Computed values

Formula, Case, Theory, Remark, Result
amorphous InGaZnO4 of low density (5.24 g/cm³), "In atom (neighbours O at 2.13, 2.14, 2.19 and 2.26 Å; nearest metal Zn at 2.84 Å; 2.88 Å from the defect) with the most spin in its sphere at an O vacancy holding one H (charge 0; as H on metal; the missing O was bonded to 2 In and 1 Ga; nearest metals Ga at 2.0 Å, In at 2.3 Å, In at 2.9 Å, Ga at 3.0 Å and In at 3.5 Å)", DFT-r2SCAN, not checked against measurements; a learned potential made the glass; it may ionize in a larger cell; this method's Ga and In couplings were 30 to 70% too small in two measured radicals; the isotropic part lacks core polarization; this form is never the stable one in HSE06, Fermi contact term for ¹¹⁵In 4462 MHz; smallest-magnitude principal value of the ¹¹⁵In hyperfine tensor 4383 MHz; principal value of A(¹¹⁵In) with the second-largest magnitude 4391 MHz; A_max(¹¹⁵In) (hyperfine principal value of largest magnitude) 4612 MHz
a-InGaZnO (In:Ga:Zn = 4:1:1), "In atom (neighbours O at 2.07, 2.11, 2.13, 2.17, 2.19 and 2.47 Å; nearest metal In at 3.23 Å; 5.08 Å from the defect) at an O vacancy with one H 2.0 Å away (charge 0; as H on metal; the missing O was bonded to 3 In and 1 Zn; the metals nearest to the vacant site are In at 1.9 Å, Ga at 1.9 Å, In at 2.5 Å, In at 3.0 Å and Zn at 3.0 Å)", DFT-r2SCAN, not checked against measurements; a learned potential made the glass; the structure isn't a minimum in HSE06; it may ionize in a larger cell; this method's Ga and In couplings were 30 to 70% too small in two measured radicals; the isotropic part lacks core polarization; this form is never the stable one in HSE06, Fermi contact term for ¹¹⁵In 37.0 MHz; smallest-magnitude principal value of the ¹¹⁵In hyperfine tensor 36.3 MHz; principal value of A(¹¹⁵In) with the second-largest magnitude 36.5 MHz; A_max(¹¹⁵In) (hyperfine principal value of largest magnitude) 38.1 MHz
a-InGaZnO (In:Ga:Zn = 3:2:1), "In atom (neighbours O at 2.05, 2.22, 2.29, 2.36, 2.42 and 2.51 Å; nearest metal Zn at 3.04 Å; 2.57 Å from the defect) with the most spin in its sphere at an O vacancy holding one H (charge 0; as H on metal; the missing O was bonded to 4 In; nearest metals In at 2.1 Å, In at 2.1 Å, In at 2.1 Å, In at 2.6 Å and In at 2.9 Å)", DFT-r2SCAN, not checked against measurements; a learned potential made the glass; it may ionize in a larger cell; this method's Ga and In couplings were 30 to 70% too small in two measured radicals; the isotropic part lacks core polarization; this form is never the stable one in HSE06, Fermi contact term for ¹¹⁵In 2755 MHz; smallest-magnitude principal value of the ¹¹⁵In hyperfine tensor 2697 MHz; principal value of A(¹¹⁵In) with the second-largest magnitude 2697 MHz; A_max(¹¹⁵In) (hyperfine principal value of largest magnitude) 2872 MHz
a-InZnO (In:Zn = 1:2), "In atom (neighbours O at 2.08, 2.09, 2.22 and 2.27 Å; nearest metal Zn at 2.97 Å; 1.92 Å from the defect) with the most spin in its sphere at an O vacancy with one H 3.9 Å away (charge 0; as H on metal; the missing O was bonded to 1 In and 3 Zn; the metals nearest to the vacant site are In at 1.9 Å, Zn at 1.9 Å, In at 2.4 Å, In at 2.6 Å and Zn at 3.2 Å)", LAK on r²SCAN geometries, not checked against measurements; a learned potential made the glass; it may ionize in a larger cell; the isotropic part lacks core polarization; this form is never the stable one in HSE06, Fermi contact term for ¹¹⁵In 1737 MHz; smallest-magnitude principal value of the ¹¹⁵In hyperfine tensor 1682 MHz; principal value of A(¹¹⁵In) with the second-largest magnitude 1690 MHz; A_max(¹¹⁵In) (hyperfine principal value of largest magnitude) 1839 MHz
a-InGaO (In:Ga = 1:2), metal with the most spin at an O vacancy (charge +1), LAK on r²SCAN geometries, not checked against measurements; a learned potential made the glass; the isotropic part lacks core polarization; such forms are almost never the stable ones; some sites may ionize in a larger cell, "mean ¹¹⁵In Fermi-contact coupling over 7 sites that are In 3562 MHz; minimum ¹¹⁵In a_iso across the 7 sites where that metal is indium 1628 MHz; Fermi-contact term of the ¹¹⁵In hyperfine interaction (highest value among 7 sites where that atom is In) 6302 MHz; ¹¹⁵In isotropic hyperfine constant a_iso, 1σ over 7 sites where that metal is In 1692 MHz; average Fermi contact coupling A_iso of ⁶⁹Ga over the 21 sites where that is Ga 1866 MHz; min. A_iso(⁶⁹Ga) of 21 sites where that is Ga 788 MHz"
a-InZnO (In:Zn = 5:1), "In atom (neighbours O at 2.13, 2.18, 2.18, 2.18, 2.19 and 2.29 Å; nearest metal In at 3.09 Å; 4.64 Å from the defect) at an O vacancy with one H 2.5 Å away (charge 0; as H on metal; the missing O was bonded to 3 In and 1 Zn; the metals nearest to the vacant site are In at 2.0 Å, In at 2.4 Å, In at 2.5 Å, In at 2.5 Å and Zn at 3.7 Å)", DFT-r2SCAN, not checked against measurements; a learned potential made the glass; it may ionize in a larger cell; this method's Ga and In couplings were 30 to 70% too small in two measured radicals; the isotropic part lacks core polarization; this form is never the stable one in HSE06, Fermi contact term for ¹¹⁵In 72.0 MHz; smallest-magnitude principal value of the ¹¹⁵In hyperfine tensor 70.6 MHz; principal value of A(¹¹⁵In) with the second-largest magnitude 71.3 MHz; A_max(¹¹⁵In) (hyperfine principal value of largest magnitude) 74.0 MHz
a-InGaZnO (In:Ga:Zn = 4:2:3), "In atom (neighbours O at 2.09, 2.10, 2.11, 2.13 and 2.21 Å; nearest metal Zn at 2.97 Å; 5.12 Å from the defect) at an O vacancy holding one H (charge 0; as H on metal; the missing O was bonded to 1 In, 1 Ga and 2 Zn; nearest metals Zn at 1.8 Å, Ga at 1.9 Å, Zn at 2.1 Å, In at 2.6 Å and Zn at 3.3 Å)", HSE06 on r²SCAN geometries, not checked against measurements; a learned potential made the glass; it may ionize in a larger cell; this method's Ga and In couplings were 30 to 70% too small in two measured radicals; the isotropic part lacks core polarization; this form is never the stable one in HSE06, Fermi contact term for ¹¹⁵In 204 MHz; smallest-magnitude principal value of the ¹¹⁵In hyperfine tensor 202 MHz; principal value of A(¹¹⁵In) with the second-largest magnitude 202 MHz; A_max(¹¹⁵In) (hyperfine principal value of largest magnitude) 209 MHz
a-InGaZnO (In:Ga:Zn = 2:3:1), "In atom (neighbours O at 2.10, 2.13, 2.16, 2.21, 2.23 and 2.36 Å; nearest metal Ga at 3.03 Å; 4.51 Å from the defect) at an O vacancy with one H 3.0 Å away (charge 0; as H on metal; the missing O was bonded to 2 Ga and 1 Zn; the metals nearest to the vacant site are Zn at 2.1 Å, In at 2.1 Å, In at 2.5 Å, Ga at 3.2 Å and Ga at 3.6 Å)", DFT-r2SCAN, not checked against measurements; a learned potential made the glass; this method's Ga and In couplings were 30 to 70% too small in two measured radicals; the isotropic part lacks core polarization; this form is never the stable one in HSE06, Fermi contact term for ¹¹⁵In 89.7 MHz; smallest-magnitude principal value of the ¹¹⁵In hyperfine tensor 88.1 MHz; principal value of A(¹¹⁵In) with the second-largest magnitude 88.7 MHz; A_max(¹¹⁵In) (hyperfine principal value of largest magnitude) 92.2 MHz